First-principles data

crystal & symmetry & system & method & remark & result \\
\hline
Al5P3O3 & Pmm2 & - & SevenNet-0 (machine-learned potential) & - & heat of formation -1.48 eV atom⁻¹ \\
monoclinic Y$_2$Ga$_2$AlBAs$_6$ & C2, no. 5 & - & r²SCAN & - & cell volume per atom 24.5 Å³ per atom \\
hexagonal Ca$_2$PdCuP$_2$ (calcium palladium copper phosphide) & P-6m2, no. 187 & - & AM05 & - & density of states within about 0.2 eV of the Fermi energy 0.229 states/eV per atom \\
TiNi2 & Fd-3m & - & PBEsol & - & density of states within about 0.2 eV of the Fermi energy 1.325 states/eV per atom \\
Mg3Y & Pm-3m & - & LDA & - & cell volume per atom 23.7 Å³ per atom \\
orthorhombic intermetallic VPd$_2$ & Immm, no. 71 & - & HSE12s & - & theoretical bandgap energy 0.00 eV \\
tetragonal ordered CuIn$_{0.5}$Ga$_{0.5}$S$_2$ & I-4, no. 82 & with the lattice vectors of Cu$_2$InGaSe$_4$ & r²SCAN & - & lowest zone-centre optic mode frequency (negative when imaginary) 79.05 cm⁻¹; one-third of the trace of the high-frequency dielectric tensor 5.430; mean long-wavelength refractive index 2.330 \\
rhombohedral ordered Hg$_{0.75}$Mg$_{0.25}$Se$_{0.5}$Te$_{0.5}$ & R3m, no. 160 & - & HSE12 & - & theoretical bandgap energy 0.33 eV \\
tetragonal intermetallic LaAu$_4$Ag$_2$ & I4/mmm, no. 139 & - & PBEsol & - & B$_0$ 119 GPa \\
monoclinic Sr$_5$MgS$_6$ (strontium magnesium sulfide) & C2/m, no. 12 & uniaxial strain ∥ [010]: -1.2% & HSE06 & - & theoretical bandgap energy 3.48 eV \\
cubic Sr$_2$AuAs (strontium gold arsenide) & Fm-3m, no. 225 & with the lattice vectors of Ca$_2$AuAs & PBEsol & - & theoretical bandgap energy 0.25 eV \\
Li5Pd & P-62m & - & LDA & - & density of states within about 0.2 eV of the Fermi energy 0.345 states/eV per atom \\
Si3Ge2Sn & I-4m2 & - & r²SCAN & - & lattice parameter a 4.019 Å; lattice parameter c 17.14 Å; crystallographic density D$_x$ 4.176 g cm⁻³; mean nearest-neighbour (NN) spacing 2.437 Å; shortest bond length from Sn to its first coordination sphere 2.588 Å; d$_{max}$ from Sn to its first coordination shell 2.588 Å \\
cubic intermetallic LiRh$_2$Ga & Fm-3m, no. 225 & - & r²SCAN & - & heat of formation -0.55 eV atom⁻¹ \\
hexagonal ZrRu$_6$Si$_4$ (zirconium ruthenium silicide) & P-6m2, no. 187 & - & r²SCAN & without LO-TO splitting & top zone-centre optical mode 419 cm⁻¹ \\
tetragonal intermetallic FePd$_2$Cu & P4/mmm, no. 123 & uniaxial strain ∥ [001]: +0.75% & rev-vdW-DF2 & - & density of states within about 0.2 eV of the Fermi energy 0.694 states/eV per atom; avg. Fermi velocity v$_F$ 4.371 10⁵ m/s; degree of spin polarisation around E$_F$ -52.34 %; largest single-site spin moment (m$_{max}$) 2.947 Bohr magnetons; ΔE vs. the undeformed cell 0.122 meV per atom; uniaxial normal stress (compression negative) 0.582 GPa \\